monoclinic NaNi3O6 in #8 by r2SCAN+rVV10 -> calculated energy band gap 0.5 eV
tetragonal ZnBe2Pt2S5 in #119 by HSEsol -> calculated energy band gap 2.5 eV
CoPSe in P213 by r²SCAN -> calculated energy band gap 1.1 eV
rhombohedral Ba2NiFeO6 in #166 by r²SCAN -> calculated energy band gap 1.3 eV